Calculated properties

r2SCAN with a full core hole gives the O atom (of those within 4 Å) whose 1s level changes most at an O vacancy (charge +2) in amorphous phase of In-Ga-Zn-O with 2:1:2 cation stoichiometry (remark: such values missed their lab check; a learned potential made the glass; some sites include a lasting rearrangement of the glass) a site-to-site variation in the centroid shift of the oxygen K-edge absorption spectrum (1σ, 31 sites) of 0.26 eV, a site-averaged oxygen K-edge X-ray absorption centroid shift (3 sites bonded to 2 indium and 1 gallium atoms, each referenced to the same atom without the defect) of 0.09 eV, a shift of the O K-edge absorption centroid relative to the same atom without the defect, mean over the 5 sites bonded to 2 In, 1 Ga and 1 Zn of -0.24 eV, a site-averaged oxygen K-edge X-ray absorption centroid shift (3 sites bonded to 2 indium and 2 zinc atoms, each referenced to the same atom without the defect) of -0.22 eV, a site-averaged oxygen K-edge X-ray absorption centroid shift (3 sites bonded to 3 indium and 1 zinc atoms, each referenced to the same atom without the defect) of -0.14 eV and a shift of the O K-edge absorption centroid relative to the same atom without the defect, mean over the 4 sites bonded to 1 In, 1 Ga and 1 Zn of 0.14 eV.

r2SCAN with half a core hole gives the O atom (of those within 4 Å) whose 1s level changes most at an O vacancy (charge 0) in amorphous phase of In-Ga-Zn-O with 4:1:1 cation stoichiometry (remark: such values missed their lab check; a learned potential made the glass; some sites may ionize in a larger cell; some sites aren't minima in HSE06; some sites include a lasting rearrangement of the glass) a site-to-site variation in the centroid shift of the oxygen K-edge absorption spectrum (1σ, 25 sites) of 0.18 eV, a site-averaged oxygen K-edge X-ray absorption centroid shift (4 sites bonded to 2 indium and 1 gallium atoms, each referenced to the same atom without the defect) of -0.29 eV, a site-averaged oxygen K-edge X-ray absorption centroid shift (3 sites bonded to 2 indium and 1 zinc atoms, each referenced to the same atom without the defect) of -0.05 eV, a mean O K-edge center-of-mass shift with respect to the defect-free structure at the same site, 3 sites bonded to 3 In of -0.26 eV, a site-averaged oxygen K-edge X-ray absorption centroid shift (3 sites bonded to 3 indium and 1 zinc atoms, each referenced to the same atom without the defect) of -0.13 eV and a mean O K-edge center-of-mass shift with respect to the defect-free structure at the same site, 6 sites bonded to 4 In of -0.32 eV.

r2SCAN with a full core hole gives the O atom (of those within 4 Å) whose 1s level changes most at an O vacancy (charge 0) in amorphous phase of In-Ga-Zn-O with 3:2:1 cation stoichiometry (remark: such values missed their lab check; a learned potential made the glass; some sites may ionize in a larger cell; some sites aren't minima in HSE06; some sites include a lasting rearrangement of the glass) a site-to-site variation in the centroid shift of the oxygen K-edge absorption spectrum (1σ, 32 sites) of 0.24 eV, a site-averaged oxygen K-edge X-ray absorption centroid shift (7 sites bonded to 2 indium and 1 gallium atoms, each referenced to the same atom without the defect) of 0.04 eV, a mean O K-edge center-of-mass shift with respect to the defect-free structure at the same site, 3 sites bonded to 3 In of -0.06 eV and a shift of the O K-edge absorption centroid relative to the same atom without the defect, mean over the 7 sites bonded to 1 In, 1 Ga and 1 Zn of -0.01 eV.

LAK with a full core hole on r2SCAN geometries gives the O atom (of those within 4 Å) whose 1s level changes most at an O vacancy (charge +2) in amorphous phase of In-Ga-Zn-O with 1:1:4 cation stoichiometry (remark: such values missed their lab check; a learned potential made the glass; some sites include a lasting rearrangement of the glass) a site-to-site variation in the centroid shift of the oxygen K-edge absorption spectrum (1σ, 24 sites) of 0.26 eV, a site-averaged oxygen K-edge X-ray absorption centroid shift (4 sites bonded to 1 gallium and 3 zinc atoms, each referenced to the same atom without the defect) of -0.26 eV, a shift of the O K-edge absorption centroid relative to the same atom without the defect, mean over the 5 sites bonded to 1 In, 1 Ga and 1 Zn of -0.03 eV and a mean O K-edge center-of-mass shift with respect to the defect-free structure at the same site, 4 sites bonded to 4 Zn of -0.05 eV.

r2SCAN with half a core hole gives a hydroxyl's O at interstitial H (charge +1) in amorphous phase of In-Ga-Zn-O with 4:2:3 cation stoichiometry (remark: such values missed their lab check; a learned potential made the glass; some sites aren't minima in HSE06; some sites include a lasting rearrangement of the glass) a site-to-site variation in the centroid shift of the oxygen K-edge absorption spectrum (1σ, 24 sites) of 0.22 eV, a site-averaged oxygen K-edge X-ray absorption centroid shift (6 sites bonded to 2 indium and 1 zinc atoms, each referenced to the same atom without the defect) of 1.42 eV and a mean O K-edge center-of-mass shift with respect to the defect-free structure at the same site, 4 sites bonded to 3 In of 1.41 eV.

r2SCAN with half a core hole predicts that the O atom (of those within 4 Å) whose 1s level changes most at an O vacancy (charge +2) in amorphous phase of In-Ga-Zn-O with 2:1:3 cation stoichiometry (remark: such values missed their lab check; a learned potential made the glass; some sites include a lasting rearrangement of the glass) has a site-to-site variation in the centroid shift of the oxygen K-edge absorption spectrum (1σ, 30 sites) of 0.29 eV, a site-averaged oxygen K-edge X-ray absorption centroid shift (3 sites bonded to 3 indium and 1 zinc atoms, each referenced to the same atom without the defect) of -0.33 eV, a shift of the O K-edge absorption centroid relative to the same atom without the defect, mean over the 5 sites bonded to 1 In, 1 Ga and 2 Zn of -0.12 eV and a site-averaged oxygen K-edge X-ray absorption centroid shift (7 sites bonded to 1 indium and 3 zinc atoms, each referenced to the same atom without the defect) of 0.03 eV.